Calculated properties

Sr6Zn5Al (space group Cmmm), (100) surface, 8.1 Å film by r2SCAN -> work function 2.82 eV
Ag1 Au2 Cs1 Se2 (space group C2/m), neutral Au_Cs, 36-atom supercell, elemental reference states by HSE06 (remark: doubtful: it includes the strain energy of another functional's geometry) -> formation energy 3.73 eV
Al2 Mg2 Zn3 (1 1 0) surface (space group C2/m), 11.1-Å-thick slab by r2SCAN -> mean distance to the nearest neighbour 2.661 Å, distance between the film's outermost nuclei 10.44 Å, shortest distance between two atoms 2.511 Å
Cl1 I1 Zr1 (space group C2/m), ultrathin sheet, 1 layer thick by optB86b-vdW -> electron affinity 3.61 eV